Simulation summary

## GaB2P3 in P3m1
SCAN results
ΔE_f: -0.22 eV per atom

## CsZn2GaSe4 in I222
LDA results
ΔE_f: -0.62 eV per atom

## MgV4AlC2 in P-6m2
r2SCAN results
ΔE_f: -0.47 eV per atom

## RbKNaBi in F-43m
PBEsol results
ΔE_f: -0.37 eV per atom

## HfPd2P2 in P-3m1
MS-B86bl results
ΔE_f: -0.76 eV per atom

## Pb4SnTe5 in Immm
PBEsol results
ΔE_f: -0.36 eV per atom

## MgLu2Ag in Fm-3m
r2SCAN+SOC results
ΔE_f: -0.14 eV per atom

## In2GaP2Sb in Cm
r2SCAN results
ΔE_f: -0.31 eV per atom

## ordered Sn3Te0.5Se1.5 in Amm2
LDA results
remark: doubtful: it includes the strain energy of another functional's geometry
ΔE_f: -0.12 eV per atom

## RbYSe2 in R3m
TPSS results
remark: doubtful: it includes the strain energy of another functional's geometry
ΔE_f: -1.84 eV per atom

## Ti2Pd2Cu2InAl in P-4m2
BEEF-vdW results
ΔE_f: -0.42 eV per atom

## GeHfO4 in P21/c
r2SCAN results
ΔE_f: -2.71 eV per atom